compound	case	method	remark	result
the aqueous cleavage of the Ge-O bond of Ge(OH)3-OGe(OH)3 (a cluster model of GeO2) by HF2⁻	4 further explicit waters, etchant at 1 mol/L, associative path	ωB97M-V/SMD//B3LYP-D4	this method missed its lab check; in ωB97M-V/SMD it lies below a neighboring minimum, so is no barrier from that side	Gibbs free energy of the second transition state (H transfer) relative to the separated reactants at 25 °C 5.7 kJ mol⁻¹
the aqueous cleavage of the Sn-O bond of Sn(OH)3-OSn(OH)3 (a cluster model of SnO2) by H2O2 (keeping its O-O bond)	3 further explicit waters, etchant at 1 mol/L, a path on which the metal first binds the new group	ωB97M-V/SMD//B3LYP-D4	this method missed its lab check; in ωB97M-V/SMD it lies below a neighboring minimum, so is no barrier from that side; includes the metal's uptake of water; the metal may hold too few waters; forms with a further bridge, which can be much lower, were left out	Gibbs free energy of the second transition state (H transfer) relative to the separated reactants at 25 °C -79.9 kJ mol⁻¹
cleavage of the Si–Ge bond by aqueous F⁻ in the SiH₂(GeH₃)-GeH₃ cluster model of SiGe	6 additional explicit H₂O, etchant at 1 mol L⁻¹, associative reaction path	ωB97M-V/SMD//B3LYP-D4	this method missed its lab check; no saddle was found, so a constrained structure stands in for it	ΔG‡(TS2) with respect to the separated reactants for Si–Ge bond scission at 25 °C 66.4 kJ mol⁻¹; ΔG(TS3, Si–O formation) vs. separated reactants at 25 °C 67.0 kJ mol⁻¹
H₃PO₄ attack on an Al(OH)₂(H₂O)-SbH₂ cluster representing AlSb with Al–Sb bond rupture in aqueous medium	microsolvated by 3 extra waters, 1 mol/L etchant, metal binds the entering ligand first	ωB97M-V/SMD//B3LYP-D4	this method missed its lab check; includes the metal's uptake of water; the metal may hold too few waters	ΔG‡(TS2) with respect to the separated reactants for Al–Sb bond scission at 25 °C -17.9 kJ mol⁻¹; Gibbs energy of the second intermediate relative to the separated reactants (with the bond broken and a new group other than water on the metal, 25 °C) -51.8 kJ/mol; G(TS3, H transfer) − G(isolated reactants) at 25 °C -46.3 kJ mol⁻¹
aqueous-phase Si–Cl cleavage through H₃PO₄ attack on a Si(SiH₃)₃–Cl cluster representing silicon after halogen etching	3 additional explicit H₂O, etchant at 1 mol L⁻¹, associative reaction path	ωB97M-V/SMD//B3LYP-D4	this method missed its lab check; no saddle was found, so a constrained structure stands in for it	ΔG‡(TS2) with respect to the separated reactants for Si–Cl bond scission at 25 °C 52.3 kJ mol⁻¹
the aqueous cleavage of the Si-Si bond of SiH2(SiH3)-SiH3 (a cluster model of silicon) by HF2⁻	2 further explicit waters, etchant at 1 mol/L, associative path	ωB97M-V/C-PCM//B3LYP-D4	this method missed its lab check; in ωB97M-V/SMD it lies below a neighboring minimum, so is no barrier from that side	G(TS2) − G(separated reactants) for the Si–Si bond-breaking step at 25 °C 94.8 kJ mol⁻¹
reaction of SiH₂(GeH₃)–OH (model compound for SiGe) with HF and the H₃O⁺ ion that cleaves the Si–O linkage in water	associative route in 1 M pre-associated etchant with 3 extra explicit solvent waters	r2SCAN-D4/SMD//B3LYP-D4	this method missed its lab check; no saddle was found, so a constrained structure stands in for it	ΔG‡(TS2) with respect to the separated reactants for Si–O bond scission at 25 °C 20.4 kJ mol⁻¹
HF₂⁻(aq) with NH₄⁺(aq) cleaving the Si-Si bond of SiF-Si at a corner of a ten-atom silicon cluster capped with H modelling a (111) surface	associative route in 1 M pre-associated etchant with 3 extra explicit solvent waters	r2SCAN-D4/SMD//B3LYP-D4	this method missed its lab check; no saddle was found, so a constrained structure stands in for it	G(TS2) − G(separated reactants) for the Si–Si bond-breaking step at 25 °C 88.0 kJ mol⁻¹
the aqueous cleavage of the Si-N bond of Si(NHSiH3)(NH2)2-NH2 (a cluster model of silicon nitride) by HF with HCl	3 further explicit waters, etchant at 1 mol/L, its parts already together, associative path	LC-ωPBE-D3(BJ)/SMD//B3LYP-D4	this method missed its lab check; in ωB97M-V/SMD it lies below a neighboring minimum, so is no barrier from that side	Gibbs free energy of TS2 (2 H transfers) relative to the separated reactants at 25 °C -62.4 kJ mol⁻¹
the aqueous cleavage of the Ge-Ge bond of Ge(OGeH3)(GeH3)2-GeH3 (a cluster model of germanium under its native oxide) by HF	3 further explicit waters, etchant at 1 mol/L, direct path with no adduct	ωB97M-V/C-PCM//B3LYP-D4	this method missed its lab check; in ωB97M-V/SMD it lies below a neighboring minimum, so is no barrier from that side	Gibbs free energy of the second transition state (H transfer) relative to the separated reactants at 25 °C 138.8 kJ mol⁻¹
acid-hydrolytic rupture of the Si–N linkage of SiF₃-N(SiH₃)₂ (a molecular model of silicon nitride) by H₃O⁺ in aqueous media	6 additional explicit H₂O, etchant at 1 mol L⁻¹, associative reaction path	ωB97M-V/C-PCM//B3LYP-D4	this method missed its lab check; in ωB97M-V/SMD it lies below a neighboring minimum, so is no barrier from that side; probably too high, as the hydronium must stay beside the bond	Gibbs free energy of the second transition state (H transfer) relative to the separated reactants at 25 °C 44.7 kJ mol⁻¹
the aqueous cleavage of the Si-Sb bond of SiH2(OH)-SbH2 (a cluster model of antimony-doped silicon) by F⁻ with NH4⁺	3 further explicit waters, etchant at 1 mol/L, its parts already together, associative path	ωB97M-V/SMD//B3LYP-D4	this method missed its lab check; in ωB97M-V/SMD it lies below a neighboring minimum, so is no barrier from that side	ΔG‡(TS2) with respect to the separated reactants for Si–Sb bond scission at 25 °C 13.6 kJ mol⁻¹